Crystal  Space group  Method  Result
Ti5TaC6  C2/m  r2SCAN  rms vibrational amplitude of titanium along a single axis at T = 298 K 0.050 angstrom; rms vibrational amplitude of tantalum along a single axis at T = 298 K 0.046 angstrom; rms vibrational amplitude of carbon along a single axis at T = 298 K 0.056 angstrom
sodium strontium orthoborate  P21/c  r2SCAN  rms vibrational amplitude of sodium along a single axis at T = 298 K 0.099 angstrom; rms vibrational amplitude of strontium along a single axis at T = 298 K 0.087 angstrom; rms vibrational amplitude of boron along a single axis at T = 298 K 0.079 angstrom; rms vibrational amplitude of oxygen along a single axis at T = 298 K 0.102 angstrom
Mg2CoF6  R3  r2SCAN+U  rms vibrational amplitude of magnesium along a single axis at T = 298 K 0.086 angstrom; rms vibrational amplitude of cobalt along a single axis at T = 298 K 0.084 angstrom; rms vibrational amplitude of fluorine along a single axis at T = 298 K 0.100 angstrom
TlFe3(SO4)2(OH)6  R-3m  r2SCAN+U  rms vibrational amplitude of thallium along a single axis at T = 298 K 0.121 angstrom; rms vibrational amplitude of iron along a single axis at T = 298 K 0.084 angstrom; rms vibrational amplitude of hydrogen along a single axis at T = 298 K 0.160 angstrom; rms vibrational amplitude of sulfur along a single axis at T = 298 K 0.084 angstrom; rms vibrational amplitude of oxygen along a single axis at T = 298 K 0.106 angstrom
triclinic bismuth tantalate  -  r2SCAN  rms vibrational amplitude of bismuth along a single axis at T = 298 K 0.085 angstrom; rms vibrational amplitude of tantalum along a single axis at T = 298 K 0.063 angstrom; rms vibrational amplitude of oxygen along a single axis at T = 298 K 0.091 angstrom
Sc5GeTe4  I4/m  r2SCAN  rms vibrational amplitude of scandium along a single axis at T = 298 K 0.104 angstrom; rms vibrational amplitude of germanium along a single axis at T = 298 K 0.093 angstrom; rms vibrational amplitude of tellurium along a single axis at T = 298 K 0.090 angstrom
cubic antiperovskite Ca3SnO  -  r2SCAN  rms vibrational amplitude of calcium along a single axis at T = 298 K 0.095 angstrom; rms vibrational amplitude of tin along a single axis at T = 298 K 0.085 angstrom; rms vibrational amplitude of oxygen along a single axis at T = 298 K 0.084 angstrom
NdAg2In  Fm-3m  r2SCAN  rms vibrational amplitude of neodymium along a single axis at T = 298 K 0.112 angstrom; rms vibrational amplitude of silver along a single axis at T = 298 K 0.143 angstrom; rms vibrational amplitude of indium along a single axis at T = 298 K 0.102 angstrom
aeschynite-type calcium metatantalate  -  r2SCAN  rms vibrational amplitude of calcium along a single axis at T = 298 K 0.080 angstrom; rms vibrational amplitude of tantalum along a single axis at T = 298 K 0.059 angstrom; rms vibrational amplitude of oxygen along a single axis at T = 298 K 0.075 angstrom
SrHf4(AsO4)6  R-3  r2SCAN  rms vibrational amplitude of strontium along a single axis at T = 298 K 0.166 angstrom; rms vibrational amplitude of hafnium along a single axis at T = 298 K 0.074 angstrom; rms vibrational amplitude of arsenic along a single axis at T = 298 K 0.080 angstrom; rms vibrational amplitude of oxygen along a single axis at T = 298 K 0.125 angstrom
Ag2ZnSnTe4  I-42m  r2SCAN+rVV10  rms vibrational amplitude of silver along a single axis at T = 298 K 0.184 angstrom; rms vibrational amplitude of zinc along a single axis at T = 298 K 0.143 angstrom; rms vibrational amplitude of tin along a single axis at T = 298 K 0.121 angstrom; rms vibrational amplitude of tellurium along a single axis at T = 298 K 0.135 angstrom
CuGaF6  R-3  r2SCAN  rms vibrational amplitude of copper along a single axis at T = 298 K 0.066 angstrom; rms vibrational amplitude of gallium along a single axis at T = 298 K 0.068 angstrom; rms vibrational amplitude of fluorine along a single axis at T = 298 K 0.094 angstrom
Ba3Ti2O7  Fmm2  r2SCAN  rms vibrational amplitude of barium along a single axis at T = 298 K 0.076 angstrom; rms vibrational amplitude of titanium along a single axis at T = 298 K 0.067 angstrom; rms vibrational amplitude of oxygen along a single axis at T = 298 K 0.083 angstrom
face-centered cubic cobalt  -  r2SCAN  rms vibrational amplitude of cobalt along a single axis at T = 298 K 0.063 angstrom
FeAl2  Fddd  r2SCAN  rms vibrational amplitude of iron along a single axis at T = 298 K 0.064 angstrom; rms vibrational amplitude of aluminum along a single axis at T = 298 K 0.075 angstrom
Cu2ZrTeSeS  C2/m  r2SCAN  rms vibrational amplitude of copper along a single axis at T = 298 K 0.119 angstrom; rms vibrational amplitude of zirconium along a single axis at T = 298 K 0.093 angstrom; rms vibrational amplitude of tellurium along a single axis at T = 298 K 0.091 angstrom; rms vibrational amplitude of selenium along a single axis at T = 298 K 0.100 angstrom; rms vibrational amplitude of sulfur along a single axis at T = 298 K 0.102 angstrom
wurtzite cadmium telluride  -  r2SCAN+rVV10  rms vibrational amplitude of cadmium along a single axis at T = 298 K 0.159 angstrom; rms vibrational amplitude of tellurium along a single axis at T = 298 K 0.137 angstrom
Gd3NbO7  Pnma  r2SCAN  rms vibrational amplitude of gadolinium along a single axis at T = 298 K 0.071 angstrom; rms vibrational amplitude of niobium along a single axis at T = 298 K 0.063 angstrom; rms vibrational amplitude of oxygen along a single axis at T = 298 K 0.095 angstrom
La2YInO6  P21/c  r2SCAN  rms vibrational amplitude of lanthanum along a single axis at T = 298 K 0.078 angstrom; rms vibrational amplitude of yttrium along a single axis at T = 298 K 0.066 angstrom; rms vibrational amplitude of indium along a single axis at T = 298 K 0.063 angstrom; rms vibrational amplitude of oxygen along a single axis at T = 298 K 0.095 angstrom
Hf6Al2N  Fm-3m  r2SCAN  rms vibrational amplitude of hafnium along a single axis at T = 298 K 0.077 angstrom; rms vibrational amplitude of aluminum along a single axis at T = 298 K 0.080 angstrom; rms vibrational amplitude of nitrogen along a single axis at T = 298 K 0.077 angstrom
Ba2NdAlO5  P21  r2SCAN  rms vibrational amplitude of barium along a single axis at T = 298 K 0.104 angstrom; rms vibrational amplitude of neodymium along a single axis at T = 298 K 0.079 angstrom; rms vibrational amplitude of aluminum along a single axis at T = 298 K 0.074 angstrom; rms vibrational amplitude of oxygen along a single axis at T = 298 K 0.117 angstrom
ScPSe2S2  P-1  r2SCAN+rVV10  rms vibrational amplitude of scandium along a single axis at T = 298 K 0.121 angstrom; rms vibrational amplitude of phosphorus along a single axis at T = 298 K 0.115 angstrom; rms vibrational amplitude of selenium along a single axis at T = 298 K 0.125 angstrom; rms vibrational amplitude of sulfur along a single axis at T = 298 K 0.131 angstrom
ordered Zr0.5Ti0.5S3  Pm  r2SCAN+rVV10  rms vibrational amplitude of zirconium along a single axis at T = 298 K 0.079 angstrom; rms vibrational amplitude of titanium along a single axis at T = 298 K 0.085 angstrom; rms vibrational amplitude of sulfur along a single axis at T = 298 K 0.100 angstrom
CoBO3  R-3c  r2SCAN+U  rms vibrational amplitude of cobalt along a single axis at T = 298 K 0.045 angstrom; rms vibrational amplitude of boron along a single axis at T = 298 K 0.058 angstrom; rms vibrational amplitude of oxygen along a single axis at T = 298 K 0.059 angstrom